Formula, Case, Functional, Remark, "Et − Ev (+2/+1), a-In2O3 [eV]"
O interstitial near the amorphous HfO2/amorphous In2O3 interface, "d = 5.0 Å from interface 2 into a-In2O3, first shell: 2 In / 1 O (charge +2), 3 In (charge -2)", r²SCAN, one site in one model; one charge is only metastable; the glass itself may hold the carrier; the defect moves or rebonds away from this site; its depth differs with its charge; the same calculation in HSE06 missed its lab check, 1.13